crystal; space group; method; remark; result
Nd₃GaO₆; Cmc2₁; DFT-HSE06; 4f levels left out; calculated smallest direct band-gap energy E_g,dir 5.48 eV
Mg(OH)₂; Pmn2₁; DFT-HSE06; -; calculated smallest direct band-gap energy E_g,dir 5.89 eV
Ta₅Os₂Cu; I4/mmm; DFT-PBE; -; "calculated density 17.02 g cm⁻³; decomposition energy (negative if stable) 100 meV/atom; cohesion energy 7.81 eV atom⁻¹; total density of states (TDOS) at E_F 0.35 per eV per atom"
NaCr₅Se₈; C2/m; DFT-r2SCAN; -; "largest atom-resolved magnetic moment 3.42 Bohr magnetons; net magnetization 0.60 T; absolute spin polarisation at the Fermi level 92 %"